SiZrO4 (space group Cmmm) (at 3 GPa) was studied in PET-OMat-S (machine-learned potential), where its enthalpy relative to the P-4m2 phase equals -268.1 meV atom⁻¹.